First-principles data

W4Al3B4 in Immm by r2SCAN -> magnetic moment per atom 0.00 μB/atom